Simulation summary

Task: estimate the G0W0 with spin-orbit coupling result for BeSnAsP [Cc].
Answer: computed E$_{gap}$ 1.53 eV